Computed values

formula; space group; method; bulk modulus [GPa]; measured
Ca8La8MnFe8Sn7O48; P1; r2SCAN+U; 172; -
IrScSi2; Pnma; r²SCAN; 161; -
SnHgF6; R-3; r2SCAN+rVV10; 32; -
Co2PrAs2; I4/mmm; r²SCAN; 109; -
Mg2K3F7; I4/mmm; r²SCAN; 61; -
rhombohedral ZrPbO3; R3m; r²SCAN; 130; ZrPbO3 (orthorhombic perovskite, Pbam): bulk modulus = 154 GPa
Al2PdRu; P4/mmm; r²SCAN; 195; -
Sc3GeC; Pm-3m; r²SCAN; 112; -
Ruddlesden-Popper TiSr2O4; I4/mmm; r²SCAN; 139; -
PbSr4As4; P-43n; r2SCAN+rVV10; 44; -
Zr3Hf3N; Fd-3m; r²SCAN; 114; -
Zr2MgS4; Cmmm; r²SCAN; 98; -
OsMg2Y2; I4/mmm; r2SCAN+rVV10; 58; -
Ga2Sc5Sb; I4/mcm; r²SCAN; 78; -
Ni2ZrGe3; I4/mmm; r²SCAN; 145; -
Pd3Cs2Se4; Fmmm; r²SCAN; 21; -
CdLi6Cl8; Fm-3m; r2SCAN+rVV10; 33; -
Ti4C3N; R-3m; r2SCAN+rVV10; 275; -
Mg5In2; Ibam; r²SCAN; 45; -
ZrMnAl; Amm2; r²SCAN; 98; -
Co4Ta4Si7; I4/mmm; r²SCAN; 237; -
Sc12C5N; C2/m; r²SCAN; 87; -
Na3BiZn2O6; C2/m; r²SCAN; 105; -
AgCuZnSnS4; I-4; r2SCAN+rVV10; 73; -
Fe10YSi2; Immm; r²SCAN; 138; -
SiSe; C2/m; r2SCAN+rVV10; 25; -
MnBiO3; C2/c; r2SCAN+rVV10; 134; -
AlSiTe3; P-31m; r²SCAN; 21; -
Mg3NiO4; Pm-3m; r2SCAN+U; 175; -
Sr2VO3; P-3m1; r2SCAN+U; 116; -
Y2TeSe2; Immm; r2SCAN+rVV10; 44; -
ThTa2O7; C2/m; r²SCAN; 187; -